| crystal | system | method | remark | result |
|---|---|---|---|---|
| cuprite Cu$_2$O | Na-vacancy pair ($\mathrm{Na_{Cu}}$–$\mathrm{V_{Cu}}$), charge -1, atom: Cu with 2 O at 1.83 to 1.86 Å, 2.9 Å from the defect | DFT (r2SCAN) | - | net Bader charge on Cu in the ground state 0.53 e; change in Cu Bader charge relative to the perfect crystal -0.02 e |
| Cu(111) (clean surface) | surface Cu atom (bonded to 9 Cu, and to In of the adsorbate; level with the adsorbate-free surface's top heavy atom; one of 3 alike) beside the adsorbed product of the step InMe3 → InMe2* + Me*, coverage 1.14 × 10¹⁴ cm⁻² | r²SCAN on r²SCAN+rVV10 geometries | the product may have lower forms | net Bader charge of the copper atom in the ground state -0.07 e; q$_{Bader}$(Cu) with the core hole (hole charge included) 0.43 e; peak-to-peak variation of the initial-state copper 2p3/2 shift among like atoms 0.13 eV |